DFT (r2SCAN) predicts that B2 Ru1 W2 (Immm, No. 71) has a plasma frequency of 4.54 eV, an RMS Fermi velocity of 4.93 ×10⁵ m/s, an interconnect figure of merit ρλ of 12.6 ×10⁻¹⁶ Ω m², a lowest free-carrier plasma energy of 3.32 eV, a Drude plasma energy (maximum over directions) of 5.20 eV and a ρ0λ along the best axis of 10.4 ×10⁻¹⁶ Ω m².
DFT (r2SCAN) gives Au2 Ge1 Sr1 Zn1 (Imm2, No. 44) a D(EF) of 0.35 per eV per atom.